First-principles data

| crystal | case | method | remark | result |
|---|---|---|---|---|
| monoclinic HfO₂ | Al at the Hf position adjacent to the Cu interstitial (Al_{Hf}–Cuᵢ), charge +3, spin 1/2, about C1 symmetry, nucleus: Cu with 5 O at 1.80 to 2.36 Å, 1 Al at 2.53 Å and 1 Hf at 2.68 Å, part of the defect, 3.24 Å from the atom with the most spin | HSE | not checked against measurements | quadrupole coupling eQVzz/h of ⁶³Cu 87.4 MHz; field-gradient asymmetry η 0.04 |
| 3C-SiC | Cu at the Si position (CuSi), 3C polytype, charge +1, spin 1, about C3v symmetry, nucleus: Cu with 4 C at 2.00 to 2.03 Å, part of the defect and with the most spin | DD-PBE0 on HSE06 geometries | not checked against measurements | quadrupole coupling eQVzz/h of ⁶³Cu -48.1 MHz |